Computed values

According to r²SCAN+rVV10, monoclinic SnCaCs2I6 in P2_1/c, monoclinic has a magnetic moment per atom of 0.00 μ_B/atom. According to r²SCAN+rVV10, Cu4Al20TeS31 in R3m has a magnetic moment per atom of 0.00 μ_B/atom. According to r2SCAN meta-GGA, rhombohedral HgCu3TeI3 in R3m, rhombohedral has a magnetic moment per atom of 0.00 μ_B/atom. According to r²SCAN+rVV10, monoclinic MgCaSrGeSiO7 in P2_1, monoclinic has a magnetic moment per atom of 0.00 μ_B/atom. According to r²SCAN+rVV10, tetragonal In2MgSe4 in I-4, tetragonal has a magnetic moment per atom of 0.00 μ_B/atom. According to r2SCAN meta-GGA, rhombohedral Al2CdO4 in R-3m, rhombohedral has a magnetic moment per atom of 0.00 μ_B/atom. According to r2SCAN meta-GGA, orthorhombic Al2MgO4 in Pmma, orthorhombic has a magnetic moment per atom of 0.00 μ_B/atom. According to r2SCAN meta-GGA, AgCuS in Cmcm has a magnetic moment per atom of 0.00 μ_B/atom. At the r2SCAN meta-GGA level, tetragonal SnW3Ta2 in P4/nmm, tetragonal shows a magnetic moment per atom of 0.00 μ_B/atom. At the r2SCAN meta-GGA level, Ca2Cu3Be4Al3 in Cmmm shows a magnetic moment per atom of 0.00 μ_B/atom. At the r2SCAN meta-GGA level, TaWCoSn in I4/mmm shows a magnetic moment per atom of 0.00 μ_B/atom. According to r2SCAN meta-GGA, Th13N14 in R-3m has a magnetic moment per atom of 0.00 μ_B/atom.